Simulation summary

Calculations on NdMnCuGe₂ [I-4m2] with DFT-r2SCAN yield a heat of formation of -0.59 eV/atom. Calculations on Mn₂Al [I4/mmm] with DFT-r2SCAN yield a heat of formation of -0.19 eV/atom.